First-principles data

Cu₁₂GaGe₃ [Fmm2] by r2SCAN meta-GGA (remark: doubtful) => formation energy referenced to the Pmmn phases of Cu₃Ge and Cu₃Ga 1.313 meV per atom